compound, symmetry, system, method, remark, result
Mn3ZnC, Pm-3m, "P substituting for C, 25% P", DFT-LDA, -, density of states within about 0.4 eV of the Fermi level 0.814 states/eV per atom; spin polarisation near the Fermi level -38.13 %; net spin moment of the cell 26.98 μB; largest spin moment on one atom 2.513 μB
rock-salt indium monotelluride, -, -, r2SCAN-L, "doubtful: the k-mesh, or the interpolation on it, may be too coarse", density of states within about 0.4 eV of the Fermi level 0.473 states/eV per atom
hexagonal Zr5Ga4, P63/mcm, "Pb_Ga center (8-fold site), 1 in 16", r2SCAN meta-GGA, -, density of states within about 0.4 eV of the Fermi level 0.870 states/eV per atom
monoclinic Mo3VSe5Te3, Pm, -, r2SCAN+D3(BJ), -, density of states within about 0.4 eV of the Fermi level 0.404 states/eV per atom
hexagonal Zr4InSiC2, P-6m2, "neutral V_In center, 32-atom cell", HSE06 hybrid DFT, -, density of states within about 0.4 eV of the Fermi level 0.352 states/eV per atom
A15 V3Au, Pm-3n, "In substituting for Au, 1 in 8", r2SCAN+D3(BJ)-ATM, -, density of states within about 0.4 eV of the Fermi level 1.278 states/eV per atom
tetragonal Ca2Zn3Ga4Al, P-4m2, "neutral Zn_Ga center (site 2 of 3), 40-atom cell", v2-sregTM, -, density of states within about 0.4 eV of the Fermi level 0.291 states/eV per atom
hexagonal MnCoGe, P63/mmc, "Zn_Mn center, 1 in 12", r2SCAN meta-GGA, -, density of states within about 0.4 eV of the Fermi level 0.482 states/eV per atom; spin polarisation near the Fermi level -13.80 %; net spin moment of the cell 47.55 μB; largest spin moment on one atom 3.662 μB
tetragonal Pt4Au5, I4/mmm, "neutral H_i center, 27-atom cell", r2SCAN meta-GGA, -, density of states within about 0.4 eV of the Fermi level 0.638 states/eV per atom
trigonal ordered Hf0.8Zr0.2Se1.2Te0.8, P3m1, -, r2SCAN+D3(BJ), -, density of states within about 0.4 eV of the Fermi level 0.171 states/eV per atom
hexagonal titanium ditelluride, P63mc, "S_Te center (site 1 of 2), 1 in 16", HSE06+D3(BJ), -, density of states within about 0.4 eV of the Fermi level 0.286 states/eV per atom
L12 TiRh3, -, -, HSE06 hybrid DFT, -, density of states within about 0.4 eV of the Fermi level 0.597 states/eV per atom